With DFT-r2SCAN, we obtain for actinium uranium plutonium oxide (AcUPu2O8) in Pmmm a sizes of spin moments (with spin-orbit coupling, U) of 0.70 μB, a sizes of spin moments (with spin-orbit coupling, Pu) of 3.55 μB and a net spin moment (with spin-orbit coupling) of 8.63 μB per formula unit.

With r2SCAN+rVV10, we obtain for α-lead tin fluoride in P4/nmm a field gradient Vzz (Pb) of 1.89 ×10²¹ V/m², a field gradient's asymmetry (Pb) of 0.00, a field gradient Vzz (Sn) of -24.8 ×10²¹ V/m² and a field gradient's asymmetry (Sn) of 0.00.

With r2SCAN+U+rVV10, we obtain for V3SI3Br4 in Cm an other spins edge below the valence band top of 0.12 eV and an other spins edge above the conduction band bottom of 1.32 eV.

Calculations on intermetallic LaMg2Pd2Ga2 in R-3m with DFT-r2SCAN yield an interband ε2 (3 eV) of 10 and an interband ε2 (5 eV) of 6.6.

With DFT-r2SCAN, we obtain for TaMoIrPt in Pmmm a mean Bader basin volume (Ta) of 12.3 Å³, a mean Bader basin volume (Mo) of 13.6 Å³, a mean Bader basin volume (Ir) of 17.8 Å³ and a mean Bader basin volume (Pt) of 17.9 Å³.

Calculations on vanadium iron arsenide (VFeAs2) in Pmn21 with DFT-r2SCAN yield a nearest neighbours (Fe–As) of 2.41 Å and a nearest neighbours (V–As) of 2.41 Å.

With DFT-r2SCAN, we obtain for CuHgPO4 in C2/m an electron density of states mass of 6.5 m_e, an effective density of conduction states at 300 K of 4.1e+20 per cm³, a distance to the next conduction band of its spin of 0.01 eV, a hole mass of 4.0 m_e, a hole density of states mass of 6.1 m_e and an effective density of valence states at 300 K of 3.7e+20 per cm³.

With r2SCAN+U+rVV10, we obtain for copper iron bromide (CuFeBr4) in C2221 a formation energy of -0.54 eV per atom.